* Sc5Ga4 [C2/m]: r2SCAN+SOC DOS near EF (about ±0.2 eV) 0.638 states/eV per atom
* TiW2Al5 [P4/mmm], +0.5% uniaxial strain along [110]: PBEsol DOS near EF (about ±0.2 eV) 0.625 states/eV per atom, energy difference ΔE with respect to the unstrained lattice 0.323 meV/atom, axial stress under uniaxial loading (tensile positive) 1.231 GPa
* CoPt2Fe [P4/mmm]: PBEsol DOS near EF (about ±0.2 eV) 0.942 states/eV per atom, average band velocity magnitude at EF 3.543 10⁵ m/s, spin polarisation in the vicinity of the Fermi level -57.18 %, highest spin moment of any atom 2.847 Bohr magnetons, orbital magnetic moment μL of the most magnetic species 0.071 Bohr magnetons
* ordered Hf0.2Ti0.8N [Immm], +0.5% uniaxial strain along [010]: LAK DOS near EF (about ±0.2 eV) 0.398 states/eV per atom